* amorphous 3:1:1 indium-gallium-zinc oxide, 11 O atoms (those within 4 Å of the defect) at an O vacancy holding one H (charge +1; as H on metal; the missing O was bonded to 2 In and 2 Zn; nearest metals Zn at 1.5 Å, In at 2.2 Å, In at 2.3 Å, Zn at 2.3 Å and Zn at 3.4 Å): DFT-r2SCAN (remark: not checked against measurements; a learned potential made the glass; without the cell's charged background, about 0.2 eV higher per unit of positive charge) mean initial-state O 1s binding-energy shift (relative to the same atoms without the defect) -0.17 eV
* dimolybdenum carbide (space group #60), Sn_Mo center, rich limits set by the pure elements or spontaneous vacancies, ignoring other compounds: DFT-r2SCAN (remark: not checked against measurements) solution energy (Mo-rich, Sn from bulk Sn) 3.04 eV, solution energy (C-rich, Sn from bulk Sn) 2.78 eV
* NH2-functionalized reconstructed α-cristobalite SiO2(101) after adsorbing 4.9 HF per square nanometre, 1.63 nm² cell: r²SCAN+rVV10 (remark: from a provisional projection; the surface is metastable, as it has a lower form) mean ICOHP of the intact back bonds to O before the modification (surface Si bonded to 1 F of the added atoms) -8.89 eV, mean ICOHP of the intact back bonds to O after the modification (surface Si bonded to 1 F of the added atoms) -9.25 eV
* amorphous 10:1:1 indium-gallium-zinc oxide, O atom (bonded to 1 In and 2 Ga; 2.76 Å from the defect) at an O vacancy holding one H (charge +1; as H on metal; the missing O was bonded to 2 Ga and 1 Zn; nearest metals Ga at 1.8 Å, Zn at 1.9 Å, Ga at 2.8 Å, Ga at 3.2 Å and In at 3.5 Å): DFT-r2SCAN (remark: not checked against measurements; a learned potential made the glass; without the cell's charged background, about 0.2 eV higher per unit of positive charge; with the core hole its sign may differ) initial-state O 1s binding-energy shift (relative to its element's mean in the defect-free film) -0.20 eV, initial-state O 1s binding-energy shift (relative to the same atom without the defect) -0.15 eV